Computed values

When the gas-phase reaction MoF2(OH)3 → MoF(OH)3 + F is calculated with ωB97M-V//PBE0-D3(BJ), the bond dissociation enthalpy, ΔH_298 is 426.2 kJ mol⁻¹, the reaction Gibbs free energy at 298 K and 1 bar is 383 kJ mol⁻¹, the reaction Gibbs free energy at 500 K and 1 bar is 355 kJ mol⁻¹ and the reaction Gibbs free energy at 700 K and 1 bar is 326 kJ mol⁻¹.
When the gas-phase reaction RuCl3 → RuCl2 + Cl is calculated with ωB97M-V//PBE0-D3(BJ) (remark: not checked against measurements; spin-orbit coupling is treated only roughly), the bond dissociation enthalpy, ΔH_298 is 228.7 kJ mol⁻¹, the reaction Gibbs free energy at 298 K and 1 bar is 198 kJ mol⁻¹, the reaction Gibbs free energy at 500 K and 1 bar is 177 kJ mol⁻¹ and the reaction Gibbs free energy at 700 K and 1 bar is 155 kJ mol⁻¹.